Formula; Space group; Case; Method; Remark; Result; measured
CdHg3Zn3Te7; R3m, rhombohedral; -; Stillinger-Weber (force field); -; "G_VRH 17.72 GPa; E_VRH 47.30 GPa; elastic stiffness c11 77.95 GPa; elastic stiffness c12 37.19 GPa; elastic stiffness c13 32.13 GPa; elastic stiffness c33 70.47 GPa"; -
KTaO3; R-3, rhombohedral; -; SevenNet-0+D3(BJ) (machine-learned potential); -; "G_VRH 31.00 GPa; E_VRH 81.78 GPa; total energy with respect to the Pm-3m structure 57.70 meV atom⁻¹; VRH Poisson's ratio 0.319; polycrystalline longitudinal elastic wave velocity v_l 4.473 km s⁻¹; transverse wave speed c_T in a polycrystalline solid 2.306 km s⁻¹"; KTaO3 (Pm-3m): shear modulus = 124 GPa, Young's modulus = 316 GPa, Poisson's ratio = 0.27
Ta3Zr3VBi2; P-62m, hexagonal; -; PET-OMat-S (machine-learned potential); -; "G_VRH 32.09 GPa; E_VRH 87.75 GPa; elastic stiffness c11 154.4 GPa; elastic stiffness c12 107.4 GPa; elastic stiffness c13 97.10 GPa; elastic stiffness c33 110.2 GPa"; -
Lu2C; R-3m; on the lattice of Y2C; CHGNet 0.3.0 (machine-learned potential); -; "G_VRH 11.89 GPa; E_VRH 30.78 GPa; elastic stiffness c11 94.78 GPa; elastic stiffness c12 34.57 GPa; elastic stiffness c13 11.91 GPa; elastic stiffness c33 14.50 GPa"; -
Mg2Hg3Se5; I-4m2, tetragonal; -; PET-MAD-S 1.6 (machine-learned potential); -; "G_VRH 14.98 GPa; E_VRH 40.58 GPa; elastic stiffness c11 71.41 GPa; elastic stiffness c12 28.72 GPa; elastic stiffness c13 40.98 GPa; elastic stiffness c33 55.37 GPa"; -
Mg2Cd2TeSe3; Cm; -; PET-OMAD-S (machine-learned potential); -; "G_VRH 12.68 GPa; E_VRH 34.75 GPa; highest zone-center phonon frequency of the computed cell 285.7 cm⁻¹; energy relative to the C2 ordering -0.379 meV atom⁻¹; VRH Poisson's ratio 0.370; polycrystalline longitudinal elastic wave velocity v_l 3.650 km s⁻¹"; -
CdHgSe2; P4/mmm, tetragonal; -; MACE-MPA-0 (machine-learned potential); -; "G_VRH 20.94 GPa; E_VRH 55.46 GPa; elastic stiffness c11 81.12 GPa; elastic stiffness c12 40.65 GPa; elastic stiffness c13 37.08 GPa; elastic stiffness c33 82.00 GPa"; -
SmHfSi; I4/mmm, tetragonal; -; SevenNet-l3i5 (machine-learned potential); -; "G_VRH 29.16 GPa; E_VRH 78.06 GPa; elastic stiffness c11 109.3 GPa; elastic stiffness c12 79.25 GPa; elastic stiffness c13 51.71 GPa; elastic stiffness c33 140.3 GPa"; -
HfZrGe2O8; C2/m, monoclinic; -; MACE-MPA-0 (machine-learned potential); -; "G_VRH 100.3 GPa; E_VRH 256.9 GPa; VRH Poisson's ratio 0.280; polycrystalline longitudinal elastic wave velocity v_l 7.053 km s⁻¹; transverse wave speed c_T in a polycrystalline solid 3.896 km s⁻¹; Θ_D (elastic) 574.8 K"; -
Fe2Ni9Cu; P4/mmm, tetragonal; -; EAM (force field); -; "G_VRH 73.70 GPa; E_VRH 192.0 GPa; elastic stiffness c11 211.9 GPa; elastic stiffness c12 136.7 GPa; elastic stiffness c13 137.6 GPa; elastic stiffness c33 208.4 GPa"; -
NbIr2Co; P4/mmm, tetragonal; -; PET-OMat-S (machine-learned potential); -; "G_VRH 161.9 GPa; E_VRH 404.0 GPa; elastic stiffness c11 419.7 GPa; elastic stiffness c12 181.9 GPa; elastic stiffness c13 193.0 GPa; elastic stiffness c33 424.4 GPa"; -
K2NiCl5; I4mm, tetragonal; constrained to the Rb2NiCl5 lattice; PBEsol; -; "G_VRH 4.64 GPa; E_VRH 11.91 GPa; elastic stiffness c11 17.06 GPa; elastic stiffness c12 6.06 GPa; elastic stiffness c13 5.79 GPa; elastic stiffness c33 13.63 GPa"; -
TaFeNi2; Amm2, orthorhombic; -; EAM (force field); -; "G_VRH 72.92 GPa; E_VRH 195.9 GPa; VRH Poisson's ratio 0.343; polycrystalline longitudinal elastic wave velocity v_l 4.989 km s⁻¹; transverse wave speed c_T in a polycrystalline solid 2.440 km s⁻¹; Θ_D (elastic) 356.4 K"; -
RbRhS2; R-3m, rhombohedral; -; PET-OMat-S (machine-learned potential); -; "G_VRH 33.26 GPa; E_VRH 84.55 GPa; elastic stiffness c11 129.1 GPa; elastic stiffness c12 36.83 GPa; elastic stiffness c13 37.57 GPa; elastic stiffness c33 83.35 GPa"; -
IrPd; I41/amd, tetragonal; -; SevenNet-0 (machine-learned potential); -; "G_VRH 51.93 GPa; E_VRH 144.9 GPa; elastic stiffness c11 282.3 GPa; elastic stiffness c12 192.5 GPa; elastic stiffness c13 217.7 GPa; elastic stiffness c33 247.8 GPa"; -
ReNiSn; F-43m, cubic; -; PET-OMat-S (machine-learned potential); -; "G_VRH 41.73 GPa; E_VRH 114.5 GPa; elastic stiffness c11 207.3 GPa; elastic stiffness c12 119.5 GPa; elastic stiffness c44 40.35 GPa; VRH Poisson's ratio 0.372"; -
PdNiIn2Bi; P3m1, trigonal; -; PET-OMat-S (machine-learned potential); -; "G_VRH 18.31 GPa; E_VRH 50.68 GPa; elastic stiffness c11 107.0 GPa; elastic stiffness c12 65.73 GPa; elastic stiffness c13 63.35 GPa; elastic stiffness c33 74.64 GPa"; -
HfZr3Pb2As2; P-3m1; P-3m1 order with 17% unlike pairs; PET-OMat-S (machine-learned potential); -; "G_VRH 29.81 GPa; E_VRH 80.70 GPa; highest zone-center phonon frequency of the computed cell 255.7 cm⁻¹; energy relative to the P3m1 ordering 0.183 meV atom⁻¹; VRH Poisson's ratio 0.354; polycrystalline longitudinal elastic wave velocity v_l 3.785 km s⁻¹"; -
Ba2UCuO6; I4/m, tetragonal; -; r2SCAN; doubtful: the cell is unstable against strain in DFT; "G_VRH 19.12 GPa; E_VRH 54.13 GPa; elastic stiffness c11 203.5 GPa; elastic stiffness c12 86.76 GPa; elastic stiffness c13 81.90 GPa; elastic stiffness c33 109.3 GPa"; -
chalcopyrite AgInSe2; -; -; PBEsol; -; "G_VRH 14.30 GPa; E_VRH 39.43 GPa; elastic stiffness c11 65.62 GPa; elastic stiffness c12 48.75 GPa; elastic stiffness c13 48.32 GPa; elastic stiffness c33 64.53 GPa"; -
BaHfV2O8; P-3m1; -; CHGNet 0.3.0 (machine-learned potential); -; "G_VRH 19.32 GPa; E_VRH 51.26 GPa; elastic stiffness c11 94.96 GPa; elastic stiffness c12 53.08 GPa; elastic stiffness c13 27.41 GPa; elastic stiffness c33 60.20 GPa"; -
La2ScInO6; C2/m, monoclinic; -; SevenNet-l3i5 (machine-learned potential); -; "G_VRH 60.20 GPa; E_VRH 158.2 GPa; VRH Poisson's ratio 0.314; polycrystalline longitudinal elastic wave velocity v_l 5.938 km s⁻¹; transverse wave speed c_T in a polycrystalline solid 3.093 km s⁻¹; Θ_D (elastic) 426.7 K"; -
KZr3O6; Cm; -; SevenNet-l3i5 (machine-learned potential); -; "G_VRH 44.39 GPa; E_VRH 120.4 GPa; VRH Poisson's ratio 0.356; polycrystalline longitudinal elastic wave velocity v_l 6.379 km s⁻¹; transverse wave speed c_T in a polycrystalline solid 3.020 km s⁻¹; Θ_D (elastic) 420.3 K"; -
NaLuCo4O8; F-43m, cubic; -; CHGNet 0.3.0 (machine-learned potential); -; "G_VRH 27.32 GPa; E_VRH 76.32 GPa; elastic stiffness c11 139.8 GPa; elastic stiffness c12 114.7 GPa; elastic stiffness c44 45.68 GPa; VRH Poisson's ratio 0.397"; -
BaLa2O4; Fd-3m; -; MACE-MPA-0 (machine-learned potential); -; "G_VRH 28.33 GPa; E_VRH 76.61 GPa; elastic stiffness c11 109.5 GPa; elastic stiffness c12 74.53 GPa; elastic stiffness c44 39.14 GPa; VRH Poisson's ratio 0.352"; -
GeGaBiSe; P3m1, trigonal; -; BLYP+D3; doubtful: it relaxed to a cell whose proportions differ from the given one's by over 8%; "G_VRH 16.39 GPa; E_VRH 41.96 GPa; elastic stiffness c11 71.85 GPa; elastic stiffness c12 20.75 GPa; elastic stiffness c13 19.95 GPa"; -
MgNb2S4; Imm2, orthorhombic; 4 GPa; PBEsol; -; "G_VRH 33.02 GPa; E_VRH 90.17 GPa; VRH Poisson's ratio 0.365; polycrystalline longitudinal elastic wave velocity v_l 5.799 km s⁻¹; transverse wave speed c_T in a polycrystalline solid 2.671 km s⁻¹"; -
LaSbS; P4/nmm, tetragonal; -; PET-MAD-S 1.6 (machine-learned potential); -; "G_VRH 38.65 GPa; E_VRH 98.14 GPa; highest zone-center phonon frequency of the computed cell 219.6 cm⁻¹; VRH Poisson's ratio 0.270; polycrystalline longitudinal elastic wave velocity v_l 4.491 km s⁻¹; transverse wave speed c_T in a polycrystalline solid 2.522 km s⁻¹"; -
Ge3Si2C; P3m1, trigonal; -; PET-OMAD-S (machine-learned potential); -; "G_VRH 52.07 GPa; E_VRH 131.1 GPa; elastic stiffness c11 153.8 GPa; elastic stiffness c12 56.36 GPa; elastic stiffness c13 46.06 GPa; elastic stiffness c33 218.1 GPa"; -
Ba3SrCo2O9; P-3m1; -; PET-OMat-S (machine-learned potential); -; "G_VRH 41.61 GPa; E_VRH 106.5 GPa; elastic stiffness c11 147.2 GPa; elastic stiffness c12 66.55 GPa; elastic stiffness c13 44.59 GPa; elastic stiffness c33 127.5 GPa"; -
Ba3SnO4; Pmm2, orthorhombic; -; SevenNet-0 (machine-learned potential); doubtful: it relaxed to a cell whose proportions differ from the given one's by over 8%; "G_VRH 23.15 GPa; E_VRH 61.35 GPa; VRH Poisson's ratio 0.325; polycrystalline longitudinal elastic wave velocity v_l 3.849 km s⁻¹; transverse wave speed c_T in a polycrystalline solid 1.959 km s⁻¹; Θ_D (elastic) 239.0 K"; -
Ta3Ru3Ga2; R3m; -; PET-MAD-S 1.6 (machine-learned potential); -; "G_VRH 69.69 GPa; E_VRH 187.7 GPa; elastic stiffness c11 306.5 GPa; elastic stiffness c12 153.8 GPa; elastic stiffness c13 158.3 GPa; elastic stiffness c33 286.7 GPa"; -